With vdW-DF2, we obtain for the (100) surface of MnCu4S5 (I-4) (12.1 Å film) (remark: doubtful: it includes the strain energy of another functional's geometry) a γ_surf of 0.84 J m⁻².
Calculations on a (110)-oriented cubic IrNiCuAl surface (#216) (8.2 Å thick film) with DFT (PBEsol) yield a γ_surf of 2.16 J m⁻².